Within GGA-PBEsol, HfZrSn2O8 (C2) is found to have a reciprocal of the direction-averaged inverse hole effective mass of 2.228 m0, a polycrystalline shear modulus in the Voigt-Reuss-Hill approximation of 84.72 GPa, a VRH-averaged elastic modulus E of 222.8 GPa, a highest Γ-point phonon frequency of the simulation cell of 710.7 1/cm, a ΔH_mix relative to ZrSnO4 (C2/c) and HfSnO4 (C2/c) of 0.142 meV atom⁻¹ and a VRH Poisson's ratio of 0.315.

CsNaTe (No. 187) was studied in GGA-PBEsol, where its reciprocal of the direction-averaged inverse hole effective mass equals 0.606 m0, its polycrystalline shear modulus in the Voigt-Reuss-Hill approximation equals 7.75 GPa, its VRH-averaged elastic modulus E equals 19.77 GPa, its elastic tensor component C11 equals 33.39 GPa and its elastic tensor component C12 equals 16.27 GPa.

Within GGA-PBEsol, Mg2Cd2STe3 (No. 8) is found to have a reciprocal of the direction-averaged inverse hole effective mass of 0.311 m0, a polycrystalline shear modulus in the Voigt-Reuss-Hill approximation of 13.62 GPa, a VRH-averaged elastic modulus E of 36.86 GPa, a VRH Poisson's ratio of 0.353 and a polycrystalline longitudinal elastic wave velocity vl of 3.604 km/s.

Cs5AuO2Te (P4/mmm) was studied in r²SCAN (remark: doubtful), where its reciprocal of the direction-averaged inverse hole effective mass equals 1.948 m0.

Zn2BiSbO6 (No. 148) was studied in GGA-PBEsol, where its reciprocal of the direction-averaged inverse hole effective mass equals 1.297 m0, its polycrystalline shear modulus in the Voigt-Reuss-Hill approximation equals 53.69 GPa, its VRH-averaged elastic modulus E equals 142.8 GPa, its elastic tensor component C11 equals 253.8 GPa and its elastic tensor component C12 equals 120.6 GPa.

Within r²SCAN, Sn4O2F2IBr (No. 35) is found to have a reciprocal of the direction-averaged inverse hole effective mass of 1.220 m0 and a highest Γ-point phonon frequency of the simulation cell of 440.8 1/cm.

Sr2La2NaLiS2Se4 (No. 38) was studied in r²SCAN+SOC, where its reciprocal of the direction-averaged inverse hole effective mass equals 0.871 m0.

Cs2LiAgThO4 (Cm) was studied in r²SCAN+D4 (remark: doubtful), where its reciprocal of the direction-averaged inverse hole effective mass equals 2.348 m0.

LiCd2AlSe4 (No. 82) was studied in r²SCAN, where its reciprocal of the direction-averaged inverse hole effective mass equals 0.472 m0.

CdSb2 (No. 96) was studied in GGA-PBEsol, where its reciprocal of the direction-averaged inverse hole effective mass equals 0.363 m0, its polycrystalline shear modulus in the Voigt-Reuss-Hill approximation equals 15.80 GPa, its VRH-averaged elastic modulus E equals 41.68 GPa, its elastic tensor component C11 equals 54.16 GPa and its elastic tensor component C12 equals 31.97 GPa.

Within DFT-LDA, MgCdZn2Se4 (No. 38) is found to have a reciprocal of the direction-averaged inverse hole effective mass of 0.263 m0.

Na2PtF6 (Fm-3m) was studied in GGA-PBEsol (remark: doubtful), where its reciprocal of the direction-averaged inverse hole effective mass equals 3.349 m0.

elpasolite-type Rb2NaAlF6 was studied in GGA-PBEsol (remark: doubtful), where its reciprocal of the direction-averaged inverse hole effective mass equals 4.243 m0.

Within r²SCAN+rVV10, SrIn2I4 (No. 12) is found to have a reciprocal of the direction-averaged inverse hole effective mass of 1.051 m0.

Within mBJ, Ga3AlP2N2 (No. 6) is found to have a reciprocal of the direction-averaged inverse hole effective mass of 0.513 m0.

NaCa2SbO (No. 123) was studied in r²SCAN+D3(BJ), where its reciprocal of the direction-averaged inverse hole effective mass equals 0.185 m0.